First-principles data

Q: What does HSE06 give for a single Si vacancy in the near-interface region of Si3N4 on (001)-oriented Si (3.8 Å on the Si side of interface 2, site bonded to 4 Si atoms) (remark: one site in one model; this method missed its lab check)?
A: The isotropic Si-29 hyperfine coupling constant of the atom with the largest spin density, charge state +1 is -121.9 MHz.

Task: estimate the HSE06 result for a Si dangling bond (backed by three C) near the interface of SiO2 on the polar faces of 4H-SiC (model 3) (0.7 Å into the 4H-SiC from interface 1, the Si face, (0001), of 4H-SiC against SiO2) (remark: one site in one model; this method missed its lab check).
Answer: isotropic Si-29 hyperfine coupling constant of the atom with the largest spin density, charge state 0 -584.0 MHz

Task: estimate the HSE06 result for a regular Si-Si bond with added H near the interface of SiO2 on Si(001) (within non-crystalline SiO2, 0.2 Å from interface no. 2) (remark: one site in one model; the passivant doesn't stay bonded at the defect; the defect moves or rebonds away from this site; this method missed its lab check).
Answer: isotropic Si-29 hyperfine coupling constant of the atom with the largest spin density, charge state 0 -228.3 MHz

Q: What does HSE06 give for a Si vacancy near the interface of HfO2 on Si(001) (1.7 Å into the Si from interface 1, the upper (001) face of Si against HfO2, at a site bonded to 4 Si) (remark: one site in one model; this method missed its lab check)?
A: The isotropic Si-29 hyperfine coupling constant of the atom with the largest spin density, charge state -1 is -551.3 MHz.

Q: What does HSE06 give for an O vacancy near the interface of SiO2 on a Si0.75Ge0.25(110) layer strained to the Si lattice (layer: amorphous SiO2, distance from interface 2: 2.6 Å, bonded atoms: 2 Si) (remark: one site in one model; this method missed its lab check)?
A: The isotropic Si-29 hyperfine coupling constant of the atom with the largest spin density, charge state +1 is -1100.6 MHz.

Task: estimate the HSE06 result for interstitial H near the interface of ZrO2/SiO2 on Si(001) (6.5 Å into the Si from interface 1, the upper (001) face of Si against SiO2, bonded to 2 Si at charge +1, bonded to 1 Si at charge -1) (remark: one site in one model; this method missed its lab check).
Answer: isotropic Si-29 hyperfine coupling constant of the atom with the largest spin density, charge state 0 -124.3 MHz

Q: What does HSE06 give for near-interface H interstitial in Si4O5N2/Si(001) (2.5 Å into the Si from interface 2, bonded to 2 Si at charge +1, bonded to 1 Si at charge -1) (remark: one site in one model; this method missed its lab check)?
A: The isotropic Si-29 hyperfine coupling constant of the atom with the largest spin density, charge state 0 is -140.3 MHz.

Task: estimate the HSE06 result for a Si vacancy with added 2 H near the interface of HfO2/SiO2 on Si0.75Ge0.25(001) strained to Si (d = 3.1 Å into Si0.75Ge0.25, measured from interface 1 (SiO2 on the upper (001) face of Si0.75Ge0.25)) (remark: one site in one model; this method missed its lab check).
Answer: isotropic Si-29 hyperfine coupling constant of the atom with the largest spin density, charge state -1 -433.1 MHz

Q: What does HSE06 give for a vacant O site near the interface of SiO2 on both polar faces of GaN (a-SiO2/GaN(0001) Ga-face, interface 1, 4.4 Å into the a-SiO2, site bonded to 2 Si) (remark: one site in one model; this method missed its lab check)?
A: The isotropic Si-29 hyperfine coupling constant of the atom with the largest spin density, charge state +1 is -1044.8 MHz.

Q: What does HSE06 give for V_O defect in the interface region of a-SiO2 on a-InGaZnO4, interface model 2 (layer: amorphous SiO2, distance from interface 2: 3.0 Å, bonded atoms: 2 Si) (remark: one site in one model; this method missed its lab check)?
A: The isotropic Si-29 hyperfine coupling constant of the atom with the largest spin density, charge state +1 is -1099.5 MHz.

Task: estimate the HSE06 result for V_Si near the interface of Si0.5Ge0.5 grown pseudomorphically on Si(001) (3.5 Å from interface 1 on the Si0.5Ge0.5 side, at a site with 2 Ge and 2 Si nearest neighbours) (remark: one site in one model; this method missed its lab check).
Answer: isotropic Si-29 hyperfine coupling constant of the atom with the largest spin density, charge state -1 -443.9 MHz

Q: What does HSE06 give for a Ge vacancy near the interface of pseudomorphic Si0.75Ge0.25 on Si(001) (0.7 Å into the Si0.75Ge0.25 from interface 1, at a site bonded to 4 Si) (remark: one site in one model; this method missed its lab check)?
A: The isotropic Si-29 hyperfine coupling constant of the atom with the largest spin density, charge state +1 is -267.2 MHz.